Calculations on ZrNi2B2C in I4/mmm with DFT (r2SCAN) yield a magnetic moment of 0.00 μB/atom.
With HSE06+D3, we obtain for BiCdO2I in Pnma, orthorhombic a magnetic moment of 0.00 μB/atom.
With DFT (r2SCAN), we obtain for Rb2Se2O7 in C2/c, monoclinic a magnetic moment of 0.00 μB/atom.
Calculations on Nd2B3C2 in Cmmm, orthorhombic with DFT (r2SCAN) (remark: 4f moments left out) yield a magnetic moment of 0.00 μB/atom.
With DFT (r2SCAN), we obtain for V5ReSi2 in P-4m2, tetragonal a magnetic moment of 0.00 μB/atom.
Calculations on Al2TaN3 in P3m1, trigonal with DFT (r2SCAN) yield a magnetic moment of 0.00 μB/atom.
Calculations on AgCuBeSnTe4 in I-4 with HSE06+D3 yield a magnetic moment of 0.00 μB/atom.
With r2SCAN+rVV10, we obtain for AgCu2TaSe4 in P-42m, tetragonal a magnetic moment of 0.00 μB/atom.
Calculations on Ti7O9N2 in C2/m, monoclinic with DFT (r2SCAN) yield a magnetic moment of 0.00 μB/atom.
Calculations on InGaSe3S2 in Cc, monoclinic with r2SCAN+rVV10 yield a magnetic moment of 0.00 μB/atom.
With DFT (r2SCAN), we obtain for Sc4HfTiN6 in C2/m, monoclinic a magnetic moment of 0.00 μB/atom.
Calculations on AgAlP2S6 in Pbca with HSE06+D3 yield a magnetic moment of 0.00 μB/atom.